low-cristobalite SiO2(101) (single-silanol coverage: 4.9 nm⁻²), band of the Si-O stretch of OH bonded to Si (mixed with the bend of OH bonded to Si; motion of the slab's own bonds; 5 modes per cell) at the reacting site before the step Zn-O-H* + HfCl4 → Zn-O-HfCl3* + HCl (earlier: ZnMe2 binds at O-H and loses Me as CH4, then H2O replaces the grafted group's Me with OH, releasing CH4), lateral cell size 1.6 nm²; GGA-PBEsol; mean length of the stretching bonds: 1.634 Å